- O on N's site with added H near the interface of Si3N4 on the polar faces of Al0.25Ga0.75N, 4.1 Å into the Al0.25Ga0.75N from interface 1, the metal face, (0001), of Al0.25Ga0.75N against Si3N4: HISS (remark: one site in one model; shallow levels aren't counted; the passivant doesn't stay bonded at the defect; its depth differs with its charge) stable charge state q at E_F = E_V (Al0.25Ga0.75N) 2 e, q (E_F at Al0.25Ga0.75N CBM) 0.00 e